At the rigid-ion Morse (force field) level, θ-Al2O3 [C2/m] (+2% uniaxial strain along [001]) shows a strain energy of 1.978 meV/atom and a uniaxial stress (tension positive) of 3.355 GPa.